Calculated properties

* clean Mo(110), ordered monolayer of the phosphonic acid C6H6F9O3P (R-PO(OH)2 → RPO3H* + ½ H2, R = 1H,1H,2H,2H-perfluorohexyl), 2.86 molecules per nm², 1 per cell: rev-vdW-DF2 (remark: this kind of calculation missed its lab check) monolayer thickness (from the uncoated surface's top atom to the molecules', not counting H) 9.3 Å
* amorphous InGaZnO4 of low density (5.24 g/cm³), Ga atom (neighbours O at 1.79, 1.81 and 1.85 Å; H at 1.69 Å; nearest metal Ga at 3.02 Å; 1.69 Å from the defect) at an O vacancy holding one H (charge -1; as H on metal; the missing O was bonded to 2 Ga and 1 Zn; nearest metals Ga at 1.7 Å, Ga at 1.8 Å, Zn at 3.1 Å, Zn at 3.3 Å and In at 3.4 Å): LAK ΔSCF on r²SCAN geometries (remark: not checked against measurements; a learned potential made the glass; metals trap two of the electrons, and in HSE06 such forms are almost never as stable as charge +1; without the cell's charged background, about 0.2 eV higher per unit of positive charge) core-level Ga 2p binding-energy shift (relative to its element's mean in the defect-free film) -0.03 eV
* rhombohedral aluminium trifluoride, H interstitial defect, in the growth that favours it most, with chemical potentials relative to the elements of -0.71 eV for H: r²SCAN with HSE06 band edges (remark: not checked against measurements) formation energy with Fermi level at valence band top (charge +1) -3.25 eV, formation energy with Fermi level at valence band top (charge 0) 3.40 eV, formation energy with Fermi level at valence band top (charge -1) 11.42 eV, formation energy with Fermi level in mid gap 2.01 eV
* gaseous IrMeF2⁺, cation of: difluoro(methyl)iridium: ωB97M-V//ωB97X-D3(BJ) ground-state spin multiplicity 4
* (Y, F)-codoped HfO2 in the antipolar Pbca structure (12.5% cation and 6.25% anion substitution, respectively), stress-free, one quasi-random Hf28Y4O60F4 cell: PBEsol (remark: not checked against measurements) computed band gap (counting any defect levels) 4.27 eV
* F2 adsorbed on fluorinated wurtzite ZnO(10-10), with 11.9 F per nm², coverage 0.75 per nm², reacted: split into 2 × F (on Zn), 1 F-F bond opened: RPBE-D3//r²SCAN+rVV10 (remark: not checked against measurements; the surface is metastable, as it has a lower form; other products may be lower) reactive adsorption energy from the gas (negative if exothermic) -2.62 eV
* (2,4-dimethylpentadienyl)(ethylcyclopentadienyl)ruthenium adsorbed on TiN(111), with a full layer of NH in the places of the next N, coverage 1.08 per nm², intact: r²SCAN+rVV10 (remark: an idealized termination) shortest nonbonded distance from adsorbate H to surface H 1.96 Å, largest change in Ru-C bond length on adsorption -0.042 Å
* hexagonal titanium diboride (space group P6/mmm), one O atom captured by the B monovacancy, O next to 1 B: r²SCAN+rVV10 on rescaled r²SCAN geometries (remark: not checked against measurements) binding energy of interstitial O to the vacancy (positive if they attract, without zero-point energy) 3.24 eV, binding energy of interstitial O to the vacancy (positive if they attract, with zero-point energy from r2SCAN) 3.28 eV
* monoclinic hafnium(IV) oxide, W atom occupying a Hf lattice site, charge 0, spin 1, about C1 symmetry, nucleus: O with 2 Hf at 2.04 to 2.11 Å and 1 W at 2.06 Å, 2.06 Å from the atom with the most spin: r²SCAN on HSE06 geometries quadrupole coupling eQVzz/h of ¹⁷O -2.74 MHz, net spin on the atom (in its Voronoi cell) 0.089 electrons
* dissociation of surface-bound cyclo[CH(SiI3)CHCHCHCH] into cyclo[CH(SiI2)CHCHCHCH]* and I* on TaSi2(10-12) terminated by Si: harmonic transition-state theory on rev-vdW-DF2 (remark: this method missed its lab check on barriers) log10 of the forward rate constant in s⁻¹ (200 °C) 4.1, log10 of the forward rate constant in s⁻¹ (300 °C) 5.6, log10 of the forward rate constant in s⁻¹ (400 °C) 6.7, log10 of the reaction probability per collision from the gas (300 °C) -1.9
* an extra Li atom in amorphous Y2Si2O7, charge +1, mean over cells: DD-PBE0 on r²SCAN geometries (remark: not checked against measurements; a learned potential made the glass) barrier to migrate 10 Å from its lowest site 1.49 eV
* vacancy-compensated Mn-doped HfO2 (monoclinic, P21/c) with 3.12% Mn on cation sites and 1.56% vacancies on O sites, stress-free, one quasi-random Hf31MnO63 cell: r²SCAN+rVV10 mean Born effective charge of Mn 2.42 e, mean Born effective charge of Hf 5.12 e, mean Born effective charge of O -2.56 e